{"formula": "the rock-salt ZrN(001) / hcp Ru(0001) junction", "case": "listed from the bottom up, matched at 3:5 surface cells, strained by up to 1.1%, each crystal's close-packed rows turned from the last one's by 14°", "xc": "DFT (r2SCAN)", "remark": "an idealized interface", "net QTAIM charge per unit area of the lower ZrN [e/nm²]": 2.9, "σ_Bader(Ru, top) [e/nm²]": -2.9}
{"formula": "interface between NaCl-type ZrN(001) and fcc Rh(111)", "case": "sequence from the lowest layer up, 3:5 near-coincidence of surface cells, strains within 1.2%, 14° rotation between one crystal's close-packed rows and the next's", "xc": "DFT (r2SCAN)", "remark": "an idealized interface", "net QTAIM charge per unit area of the lower ZrN [e/nm²]": 5.2, "σ_Bader(Rh, top) [e/nm²]": -5.2}